{"compound": "scheelite-type RbTcO4", "space_group": "I41/a", "method": "DFT (r2SCAN)", "in-plane (ab) hole effective mass [m₀]": 9.0, "effective mass of holes in the c direction [m₀]": 16}
{"compound": "Ca2LaRuO6", "space_group": "Pc, No. 7", "method": "DFT (r2SCAN)", "single-crystal elastic constant C11 [GPa]": 220, "single-crystal elastic constant C12 [GPa]": 124, "single-crystal elastic constant C13 [GPa]": 90.2, "single-crystal elastic constant C22 [GPa]": 223, "single-crystal elastic constant C23 [GPa]": 84.0, "single-crystal elastic constant C33 [GPa]": 231}
{"compound": "Zr5Ge2Bi2", "space_group": "Cmce, No. 64", "method": "DFT (r2SCAN)", "Vzz(Ge) [×10²¹ V/m²]": 6.69, "Ge quadrupolar asymmetry parameter ηQ": 0.12, "size of the Ge NMR quadrupolar coupling CQ [MHz]": 31.7, "position of the highest-frequency peak in the germanium NQR spectrum [MHz]": 5.28, "Vzz(Bi) [×10²¹ V/m²]": 18.1, "Bi quadrupolar asymmetry parameter ηQ": 0.39}
{"compound": "Ca2Pt3Zn4In", "space_group": "P-4m2, No. 115", "method": "DFT (r2SCAN)", "single-crystal elastic constant C11 [GPa]": 110, "single-crystal elastic constant C12 [GPa]": 79.8, "single-crystal elastic constant C13 [GPa]": 81.1, "single-crystal elastic constant C33 [GPa]": 149, "single-crystal elastic constant C44 [GPa]": 29.5, "single-crystal elastic constant C66 [GPa]": 31.4}
{"compound": "Sr3Pt4Ge2", "space_group": "C2/m, No. 12", "method": "DFT (r2SCAN)", "Sr 4d projected DOS at the Fermi level (states/eV per Sr atom)": 0.26, "Pt 5d projected DOS at the Fermi level (states/eV per Pt atom)": 0.25, "Ge 4s projected DOS at the Fermi level (states/eV per Ge atom)": 0.056, "Ge 4p projected DOS at the Fermi level (states/eV per Ge atom)": 0.46}
{"compound": "Y2Rh2Ge", "space_group": "C2/c, No. 15", "method": "DFT (r2SCAN)", "volume-specific absorption cross-section σ_abs/V of a small sphere in H₂O (400–700 nm) [μm²/μm³]": 16, "volume-specific absorption cross-section σ_abs/V of a small sphere in H₂O (700–1350 nm) [μm²/μm³]": 5.1}
{"compound": "Cs2PaOI5", "space_group": "I4mm", "method": "r2SCAN+rVV10 shifted to the HSE06 gap", "n⊥c (λ = 589 nm)": 1.98, "refractive index n in the crystallographic c direction at λ = 589 nm": 1.96}
{"compound": "RbNiRuBr6", "space_group": "P312", "method": "hybrid DFT (HSE06)", "theoretical Eg^dir [eV]": 1.95}
{"compound": "Y2Ir3Si", "space_group": "P63/mmc, No. 194", "method": "DFT (r2SCAN)", "wavelength at the reflectance minimum [nm]": 580, "R_min at the reflectivity dip [%]": 46}
{"compound": "GaAlSb2", "space_group": "P-4m2", "method": "r2SCAN+rVV10 shifted to the HSE06 gap", "n⊥c (λ = 589 nm)": 4.20, "refractive index n in the crystallographic c direction at λ = 589 nm": 4.23}
{"compound": "Co2RhIr2", "space_group": "P-3m1, No. 164", "method": "DFT (r2SCAN)", "d ln M/d ln V": 0.75, "bulk modulus (K) [GPa]": 284}
{"compound": "ScNi2Ge3", "space_group": "I4/mmm, No. 139", "method": "DFT (r2SCAN)", "ε2^inter(0.5 eV)": 68, "ε2^inter(0.75 eV)": 34, "ε2^inter(1 eV)": 26, "ε2^inter(1.25 eV)": 23, "ε2^inter(1.5 eV)": 21, "ε2^inter(2 eV)": 20}
{"compound": "La3PtAg", "space_group": "P-1", "method": "DFT (r2SCAN)", "ρλ product along the least favorable axis [×10⁻¹⁶ Ω m²]": 31.2}
{"compound": "Zr4MoPd3", "space_group": "P4/mmm, No. 123", "method": "DFT (r2SCAN)", "Bader volume averaged over Zr sites [Å³]": 14.7, "Bader volume averaged over Mo sites [Å³]": 21.8, "Bader volume averaged over Pd sites [Å³]": 22.7}
{"compound": "DyIrGe2", "space_group": "Immm, No. 71", "method": "DFT (r2SCAN)", "plasma frequency [eV]": 3.28, "square root of the mean-square Fermi velocity [×10⁵ m/s]": 5.32, "λ × ρ0 [×10⁻¹⁶ Ω m²]": 25.9, "lowest Drude plasma frequency [eV]": 2.30, "maximum plasma frequency [eV]": 4.59, "resistivity × MFP along the best axis [×10⁻¹⁶ Ω m²]": 13.4}
{"compound": "Sr4Pt3Ge", "space_group": "Pmm2, No. 25", "method": "DFT (r2SCAN)", "density of states at the Fermi level [per eV per atom]": 0.42}